Calculated properties

According to r2SCAN+U, monoclinic Au2CuF8 [P21/c, monoclinic] has a site moments (Cu) of 0.81 μB.